Calculated properties

## CsRbCd2P2 (space group P4mm)
PET-MAD-S 1.6 (machine-learned potential) results
formation energy: -0.48 eV per atom

## Pd8B3C (space group P422)
PBEsol results
density: 10.75 g/cm³
mean distance to the nearest neighbour: 2.308 Å
lattice constant a: 5.334 Å
lattice constant c: 4.863 Å
mean distance from the Pd site to its 4 nearest neighbours: 2.309 Å